Within DD-PBE0 on HSE06 geometries, the Ca_{Ga}–Mn_{Ga} complex in wurtzite gallium nitride in P6₃mc (charge +1, spin 1, about Cs symmetry, nucleus: Ga with 4 N at 1.88 to 2.08 Å, 3.31 Å from the atom with the most spin, mean of 2 alike) (remark: the isotropic part lacks core polarization) is found to have a ⁶⁹Ga isotropic hyperfine coupling of 22.1 MHz and a ⁶⁹Ga anisotropic hyperfine parameter b (A∥ = a + 2b) of 1.45 MHz.